Computed values

- V2CuSi in P4/mmm, lattice fixed to that of V2CuAl: hybrid DFT (HSE06) theoretical band gap 0.00 eV
- SiSSe in I212121: TASK theoretical band gap 3.69 eV
- PdGe in P213: DFT-LDA theoretical band gap 0.00 eV
- HfTi2N2 in Immm: HISS+SOC theoretical band gap 0.00 eV
- InGa2BSb4 in R3m: r2SCAN+rVV10 theoretical band gap 0.00 eV
- BN in F-43m, +0.5% biaxial strain in the (111) plane: DD-RSH-CAM theoretical band gap 6.64 eV [measured: unstrained BN (cubic, F-43m): band gap = 6.17 eV (single crystal, indirect, derived from free exciton emission, cathodoluminescence)]
- RbPtF6 in R-3, lattice fixed to that of KPtF6: HSE12 theoretical band gap 0.00 eV
- Zr2SnSSe5 in P3m1: HSE06+D3(BJ) theoretical band gap 0.85 eV
- rhombohedral perovskite LaAlO3, uniaxially strained by +1.6% along [0001], zero transverse strain: hybrid DFT (HSE06) theoretical band gap 5.29 eV [measured: unstrained LaAlO3 (perovskite, R-3c): band gap = 5.6 eV]
- cristobalite-type PNO in I212121: MGGAC theoretical band gap 6.43 eV
- Hf2RhAu3 in P4mm, +1% uniaxial strain along [110], other dimensions held: HISS theoretical band gap 0.00 eV
- Hf2CB in I41/amd: DFT (PBEsol) theoretical band gap 0.00 eV